Calculated properties

We ran transition-state theory on RPBE//r2SCAN+rVV10 on the reaction O-SiMe3* + WF6 → O-WF5* + SiMe3F (inhibitor's displacement; following O-H* + SiMe3(NMe2) → O-SiMe3* + HNMe2; the grafted Si is bonded to one O of the surface) on α-cristobalite SiO2(101) with 4.9 single Si-OH groups per nm² (lateral cell area of 1.63 nm²) (remark: not checked against measurements; a higher saddle may lie on the way) and found that its base-10 logarithm of the per-site rate (s⁻¹, per free site) of barrier crossing from the gas at 1 Torr and 100 °C is -49.1, its base-10 logarithm of the per-site rate (s⁻¹, per free site) of barrier crossing from the gas at 1 Torr and 200 °C is -38.9, its base-10 logarithm of the per-site rate (s⁻¹, per free site) of barrier crossing from the gas at 1 Torr and 300 °C is -32.3 and its base-10 logarithm of the per-site rate (s⁻¹, per free site) of barrier crossing from the gas at 1 Torr and 400 °C is -27.6.
When F on O's site in amorphous InGaZnO4 (cooled at 270 K/ps) (at an O site originally bonded to Ga at 1.88 Å, In at 2.18 Å, Ga at 2.22 Å, In at 2.30 Å) is calculated with HISS (remark: a learned potential made the glass; not checked against measurements; one site in one model; may include the glass's own relaxation; includes a lasting rearrangement of the glass), the (-/+) defect level below the bottom of the conduction band is -0.15 eV.
We ran PBE0-D3(BJ)//ωB97X-D3(BJ) on the gas-phase electron-impact dissociative ionization TaClBr4 + e⁻ → Br⁺ + TaClBr3 + 2e⁻ (remark: not checked against measurements) and found that its thermochemical threshold E_th(0 K) is 14.66 eV.
We ran LC-ωPBE-D3(BJ)/SMD//B3LYP-D4 on the aqueous reaction HF + H16O2Si10 (SMILES O[Si]1(O)[SiH]2[SiH2][SiH]3[SiH2][SiH]([SiH2]2)[SiH2][SiH]1[SiH2]3) → H17FO2Si10 (SMILES O[Si](O)(F)[SiH]1[SiH2][SiH]2[SiH2][SiH2][SiH2][SiH]([SiH2]2)[SiH2]1) (undissociated solutes at 1 mol L⁻¹ in pure water, no explicit solvent molecules) (remark: checked against only a few measurements; the continuum hydrates HF too weakly) and found that its free-energy change ΔG from reactants to products at 25 °C is -92.9 kJ/mol.
When O–O bond cleavage (O2* → 2 O*) on Ru(0001) at a Cp precoverage of 1.9 per nm² (lateral cell area: 1.59 nm²) is calculated with rev-vdW-DF2 (remark: this method missed its lab check on clean surfaces' barriers; any barrier to entering the layer is left out; the saddle is mainly another motion than the bond's breaking), the transition-state energy referenced to the vapour-phase reactant is -2.20 eV.
We ran LDA on P42/nmc tetragonal HfO2:(Y,F), Y on 6.25% of cation sites, F on 3.12% of anion sites (zero external stress, random alloy modelled by one Hf30Y2O62F2 SQS) (remark: not checked against measurements; the tetragonal cell is distorted, and is tetragonal only on average) and found that its computed band-gap energy (counting any defect levels) is 4.43 eV.
We ran PBEsol on a 3-atom Cu cluster on Si(100)-(2×1), with one F on each dimer atom (lowest form found, including any reaction with the surface) (remark: the same calculation in r2SCAN+rVV10 missed its lab check; an atom lies within the surface; includes the cost of raising sunken adatoms to the surface; it reacts with the surface, and a lower structure may well be missing) and found that its binding energy per atom relative to isolated adatoms (positive = bound) is 0.24 eV.
When gaseous GeCl3(NCO) (name: trichloro(isocyanato)germane) is calculated with binary-encounter-Bethe (BEB) theory on Hartree-Fock orbitals with an ωB97M-V threshold (remark: not checked against measurements), the total electron ionization (EI) cross-section maximum is 14.7 Å² and the peak position of the electron-impact ionization cross section is 79 eV.
We ran PBEsol (partly with r2SCAN force constants) + T-matrix and Boltzmann transport on substitutional Pd on the C site in beta-SiC (q = +2, without phonon-carrier scattering) (remark: the same calculation in r2SCAN missed its lab check on dopants that give free carriers; the defect's scattering is probably a little low; may not be converged in the phonon mesh; rough, as it's largely extrapolated to long waves; from a small supercell, whose images affect the defect strongly) and found that its κ_L at room temperature with 1 × 10²¹ defects/cm³ is 50.1 W/m·K.
We ran RPBE//rev-vdW-DF2 on the decomposition of adsorbed Al(N(CH3)2)2F to adsorbed Al(N(CH3)2)2 and adsorbed F on IrAl(110) terminated by both Al and Ir (remark: this method puts whole depositions too far uphill) and found that its ΔE_rxn (species adsorbed separately) is 0.72 eV.
We ran scalar-relativistic r2SCAN on the C + Lu system (two neutral atoms in free space) (best candidate found for the electronic ground state) and found that its E(next) − E(lowest) for the electron configurations found at R = 0.2 Å is 0.91 eV, its E(next) − E(lowest) for the electron configurations found at R = 0.25 Å is 0.40 eV, its E(next) − E(lowest) for the electron configurations found at R = 0.3 Å is 0.42 eV, its E(next) − E(lowest) for the electron configurations found at R = 0.6 Å is 0.20 eV, its E(next) − E(lowest) for the electron configurations found at R = 0.7 Å is 0.40 eV and its E(next) − E(lowest) for the electron configurations found at R = 0.8 Å is 0.83 eV.
When dissociative electron ionisation of an isolated RhF(NH2) molecule into Rh(NH2)⁺, atomic fluorine and 2 outgoing electrons is calculated with PBE0-D3(BJ)//ωB97X-D3(BJ) (remark: not checked against measurements; a ground state's spin is unsure), the thermochemical threshold E_th(0 K) is 11.62 eV.
When gaseous WCl3⁻ (quintet, anion of: tungsten trichloride) is calculated with ωB97X-D3(BJ), the vibrational wavenumber in the harmonic approximation (mode 1 out of 6, lowest first) is 56 cm^-1, the vibrational wavenumber in the harmonic approximation (mode 2 out of 6, lowest first) is 75 cm^-1, the vibrational wavenumber in the harmonic approximation (mode 3 out of 6, lowest first) is 118 cm^-1, the vibrational wavenumber in the harmonic approximation (mode 4 out of 6, lowest first) is 316 cm^-1, the vibrational wavenumber in the harmonic approximation (mode 5 out of 6, lowest first) is 317 cm^-1 and the vibrational wavenumber in the harmonic approximation (mode 6 out of 6, lowest first) is 331 cm^-1.
We ran HSE06-D3(BJ)//r2SCAN+rVV10 on trichloro(cyclopentadienyl)hafnium adsorbed on a-HfO2 with an OH site density of 6.7 sites/nm² (slab cell with a surface area of 1.19 nm²) (remark: not checked against measurements; one patch of a glass that a learned potential made) and found that its adsorption energy of the intact molecule, negative when bound is -2.55 eV.
When the gas-phase protolysis MoCl4 + CH3OH → Mo(CH3O)Cl3 + HCl is calculated with transition-state theory with Eckart tunneling on CCSD(T)//ωB97X-D3(BJ) (remark: the same calculation in ωB97M-V missed its lab check on rates; its basis overbinds saddles with such heavy atoms, so the barrier is probably too low), the log10 of the high-pressure-limit rate constant (cm³ molecule⁻¹ s⁻¹) at 100 °C is -13.4, the log10 of the high-pressure-limit rate constant (cm³ molecule⁻¹ s⁻¹) at 200 °C is -13.4, the log10 of the high-pressure-limit rate constant (cm³ molecule⁻¹ s⁻¹) at 300 °C is -13.3 and the log10 of the high-pressure-limit rate constant (cm³ molecule⁻¹ s⁻¹) at 400 °C is -13.3.
We ran HSE06 on Ga replacing Al near the interface of an amorphous Al2O3 layer on amorphous InGaZn4O7 (distance to interface 1 = 5.2 Å, in a-Al2O3, O coordination number 4) (remark: one site in one model; shallow levels aren't counted) and found that its lowest-formation-energy charge state across the whole amorphous InGaZn4O7 band gap is 0.00 e.
When layered hexagonal phase of Al0.75Sc0.25N with a lutetium cation fraction of 8.33%, constrained to stay flat (zero external stress, random alloy modelled by one Al32Sc12Lu4N48 SQS) is calculated with HSE06 on r2SCAN+rVV10 geometries (remark: not checked against measurements), the energy referenced to the wurtzite polymorph is 107.9 meV per formula unit.
We ran PBE0-D3(BJ)//ωB97X-D3(BJ) on the gas-phase dissociative ionization e⁻ + InMe3(OMe2) → InMe2(OMe2)⁺ + CH3 + 2 e⁻ (remark: not checked against measurements) and found that its thermochemical threshold E_th(0 K) is 7.72 eV.
We ran RPBE//rev-vdW-DF2 on CH on the Si-terminated (10-12) surface of NbSi2 (remark: the same calculation in rev-vdW-DF2 missed its lab check) and found that its E_form using CH4 gas and H2 gas as references is 1.12 eV.
We ran r2SCAN with HSE06 band edges + a hydrogenic model with r2SCAN's band mass on substitutional Cl on the O site in monoclinic Ga2O3 (Wyckoff 4i, first shell of 3 Ga, mean neighbour distance 1.91 Å, at the chemical-potential limit most favourable to the defect (Cl: -1.74 eV, O: -3.37 eV, zero = pure element)) (remark: not converged with the cell's size; not checked against measurements) and found that its defect formation energy ΔH_D,q (q = 0, E_F = E_V) is 2.18 eV.
When an O atom (in C5H9O2; bonded to C, and to Ti of the surface; one of 2 alike) of reacted tBuCOOH (split into C5H9O2 (on Ti) and H (on Ti)) on pristine TiN (100) facet (areal coverage of 0.86 per square nanometer) is calculated with r2SCAN+rVV10 (remark: other products may be lower), the d_O-C is 1.27 angstrom, the adsorbate–substrate bond distance d(O–Ti) is 2.06 angstrom and the vertical position with respect to the top non-H surface atom prior to adsorption is 2.0 angstrom.
When N dopant on the O site at the 180° (110) domain wall in orthorhombic Pca2_1 Hf0.5Zr0.5O2 (with the tetragonal pattern reversed and the polar layers in register, cations ordered in planes that alternate along c, charge -1, defect at (0.25, 0.75, 0.25) of the non-polar parent's cell, 3-fold O site, one defect per 74 Å² of wall) is calculated with LDA on r2SCAN+rVV10 geometries (remark: not checked against measurements; uncorrected for its images' field, which can attract the wall), the trapping energy of the defect at the domain wall, positive if attractive is -0.005 eV and the absolute difference in defect energy between the two domains is 0.000 eV.
When an isolated Co adatom on Mo(110) with 0.25 ML of Co substituted into the surface layer is calculated with transition-state theory on RPBE with PBEsol's prefactor (remark: not checked against measurements; the added element's arrangement is assumed; the prefactor is assumed, and may be tenfold off), the exchange frequency per pathway with a surface atom at 25 °C is 0.0036 s⁻¹, the exchange frequency per pathway with a surface atom at 100 °C is 3.7 s⁻¹, the exchange frequency per pathway with a surface atom at 250 °C is 9900 s⁻¹ and the exchange frequency per pathway with a surface atom at 400 °C is 790000 s⁻¹.
When defect complex of an oxygen vacancy and an added nitrogen atom near the a-Al2O3/a-InGaZnO4 heterointerface (5.1 Å into the a-Al2O3 from interface 2) is calculated with HSE06 (remark: one site in one model; includes a wider rearrangement of the stack; not checked against measurements), the E_bind of N (isolated-atom reference, positive = stable against loss of the atom), same charge +1 with and without the atom is 4.27 eV.
When interstitial Ta in β-Si3N4 [P63/m] (charge -2, spin 1/2, about C1 symmetry) is calculated with HSE06 (remark: a lower, rearranged state exists), the integrated spin density summed over all N sites is 0.16 electrons, the integrated spin density summed over all Si sites is 0.05 electrons and the integrated spin density summed over all Ta sites is 0.79 electrons.
When antipolar o-Hf0.5Zr0.5O2 (Pbca) with 6.25% Ga cation substitution compensated by 1.56% vacancies on the O sublattice (epitaxially strained to the (111) plane of the polar phase at +1% biaxial strain, in its own lowest-energy orientation, single Hf15Zr15Ga2O63 SQS) is calculated with LDA (remark: not checked against measurements), the relative energy with respect to the ferroelectric Pca2_1 film is -2.7 meV per formula unit.
When cerium-doped Hf0.5Zr0.5O2, monoclinic P21/c polymorph, 6.25% cation-site doping (epitaxially strained to the (001) plane of the polar phase at +2% biaxial strain, in its own lowest-energy orientation, single Hf15Zr15Ce2O64 SQS) is calculated with r2SCAN (remark: not checked against measurements), the computed band-gap energy (counting any defect levels) is 2.42 eV.
We ran scalar-relativistic Hartree-Fock on the Mn + In system (two neutral atoms in free space) (lowest electronic state found, relative to the separated-atom limit) (remark: not checked against measurements) and found that its two-body interaction energy at 2.2 Å separation is 1.985 eV, its two-body interaction energy at 2.4 Å separation is 0.903 eV and its two-body interaction energy at 2.6 Å separation is 0.274 eV.
When the Cl-elimination step SiCl3OCH(CH2N(CH3)2)(CH3)(ad) → SiCl2OCH(CH2N(CH3)2)(CH3)(ad) + Cl(ad) on the Ni termination of δ-Ni2Si(100) (axis convention b < a < c) is calculated with r2SCAN+rVV10//rev-vdW-DF2 (remark: not checked against measurements), the ΔE_rxn (species adsorbed separately) is -1.55 eV.
When an isolated CO molecule on unsupported graphene with a V_6 pore (one hexagon removed) lined by 6 O atoms in place of C (at the TS for diffusion through the layer) is calculated with r2SCAN+rVV10 (remark: within the noise), the ν‡ along the reaction coordinate (sheet held fixed) is 77 cm^-1.
When substitutional Ti on the Se site in freestanding 2H-WSe2 monolayer is calculated with r2SCAN+rVV10 (remark: such values missed their lab check), the (0/+) defect level above the top of the valence band is 0.05 eV, the donor ionization energy (0/+) is 1.66 eV, the (+1/0) charge transition level relative to the vacuum level is -5.30 eV, the acceptor ionization energy (-/0) is 1.87 eV, the (-/0) defect level below the bottom of the conduction band is -0.17 eV and the (0/-1) charge transition level relative to the vacuum level is -3.47 eV.
When a surface W atom (bonded to 10 W, and to C of the adsorbate; 0.1 Å above the adsorbate-free surface's top heavy atom; one of 2 alike) beside the adsorbed product of the step CoCp(CO)2 → Co(C5H5)(CO)* + CO* on bare W(110) surface (areal coverage of 0.88 per square nanometer) is calculated with r2SCAN+rVV10 (remark: the product may have lower forms), the minimum W–W bond length is 2.71 angstrom, the upper end of the W–W bond-length range is 3.18 angstrom and the r(W_surf–C_ads) is 1.99 angstrom.